DFT results

We ran r2SCAN meta-GGA on Br at the Te position (Br(Te)) (3-fold site) in a sheet of Sb2Te3 (1 of 21 replaced) (remark: doubtful) and found that its work function Φ is 4.15 eV. We ran r2SCAN meta-GGA on the (100) surface of ZrTiSi2 (Pmn21) (5.6 Å film) (remark: doubtful: it includes the strain energy of another functional's geometry) and found that its surface energy is 1.88 J m⁻². We ran DFT (PBE) on a neutral C interstitial in Al (Fm-3m) (27-atom cell) and found that its mean density of states in a window of roughly ±0.4 eV centred on E_F is 0.398 states/eV per atom. We ran r²SCAN+D3(BJ) on a neutral H interstitial (H(i)) in ordered GaTe0.25Se0.75 (#156) (32-atom host supercell) and found that its computed E_LUMO − E_HOMO is 0.000 eV. When Sn2Ge2Se3Te (Pm) is calculated with rev-vdW-DF2, the average volume per atom is 26.7 A^3/atom. We ran DFT (PBEsol) on the (110) surface of Fe2RhCo (Fm-3m) (6.1 Å film) and found that its surface energy is 2.36 J m⁻². We ran DFT (PBEsol) on a neutral missing Si atom (v(Si)) (site 1 of 2) in ordered Mg0.5Zn0.5SiN2 (#7) (32-atom supercell, elemental reference states) and found that its formation energy is 11.72 eV. When B at the Si position (B(Si)) (site 3 of 6) in ordered Ge0.4Si0.6 (#8) (1 of 18 replaced) is calculated with DFT (PBEsol), the unit-cell edge length a is 6.701 Å, the cell length b is 3.868 Å, the unit-cell parameter c is 16.00 Å, the ⟨d⟩ from the doped site to its 4 NNs is 2.084 Å and the relative change in volume per atom is -3.037 %. When a slab model of the (111) surface of H2La (thickness ~10 Å, N replacing the outermost H atoms) is calculated with DFT (PBE), the mean density of states in a window of roughly ±0.2 eV centred on E_F is 0.340 states/eV per atom. When the (001) surface of FeB (Cmcm) (7.4 Å film) is calculated with DFT (PBEsol), the mean density of states in a window of roughly ±0.2 eV centred on E_F is 0.790 states/eV per atom, the spin polarisation of the electronic states near the Fermi level is -59.20 % and the highest spin magnetic moment among all atomic sites is 1.629 μ_B. When AlNiRuTa (#99) is calculated with PET-OMat-S (machine-learned potential), the C44 is 74.92 GPa, the ν (Hill average) is 0.360, the longitudinal wave speed c_L in a polycrystal is 5.026 km s⁻¹, the transverse elastic wave velocity in the polycrystal is 2.349 km s⁻¹ and the elastic-constant Debye temperature T_D is 324.9 K. We ran DFT (PBEsol) on Al2CuNi(110) surface (#123) (4.1-Å-thick slab) and found that its surface energy is 1.51 J m⁻². We ran DFT (PBEsol) on IrRu(110) surface (#123) (5.7-Å-thick slab) and found that its surface energy is 3.55 J m⁻². When chalcopyrite CuGaSe2(110) surface (#122) (5.9-Å-thick slab) is calculated with DFT-LDA, the VBM depth below vacuum is 5.50 eV. We ran DFT (PBE) on Si at the Ga position (Si(Ga)) in AsGa4N3 (#215) (1 of 16 replaced) and found that its computed E_LUMO − E_HOMO is 0.000 eV. When a neutral missing Cd atom (v(Cd)) (next to 2 S and 2 Se) in Cd3SSeTe (#44) (30-atom supercell, elemental reference states) is calculated with DFT (PBE), the formation energy is 3.22 eV. We ran PBE+D3(BJ) on ordered Cs0.5K0.5Br(11-20) surface (#166) (9.9-Å-thick slab) and found that its VBM depth below vacuum is 5.41 eV. When a neutral Ag vacancy in hcp Ag (P63/mmc) (36-atom cell) is calculated with DFT-LDA (remark: doubtful: the k-mesh, or the interpolation on it, may be too coarse), the mean density of states in a window of roughly ±0.4 eV centred on E_F is 0.299 states/eV per atom. When Cu6GaSn (#187) is calculated with DFT-LDA, the mean density of states in a window of roughly ±0.4 eV centred on E_F is 0.300 states/eV per atom. We ran HSE06@PBE on ordered Li2Si0.5Ge0.5O3(010) surface (#8) (14.2-Å-thick slab) and found that its VBM depth below vacuum is 7.35 eV. We ran MACE-MPA-0+D3(BJ) (machine-learned potential) on MoSeTe (#160) and found that its average volume per atom is 22.1 A^3/atom. When Ir3Li(100) surface (#44) (6.7-Å-thick slab) is calculated with DFT (PBEsol), the average nearest-neighbour interatomic distance is 2.541 Å, the height difference between the highest and lowest nuclei in the film is 5.839 Å and the shortest interatomic contact is 2.455 Å. When Co3Fe2MnNi2 (#47) is calculated with MACE-MPA-0 (machine-learned potential), the average volume per atom is 11.4 A^3/atom. When AlGe21Si14Sn6 (#8) is calculated with r2SCAN meta-GGA, the unit-cell edge length a is 6.975 Å, the cell length b is 12.08 Å and the unit-cell parameter c is 23.40 Å.